Computed values

Calculations on Ga3B3N5As (space group Cm) with PBEsol yield a mean distance from the Ga site to its 3 nearest neighbours of 1.902 Å.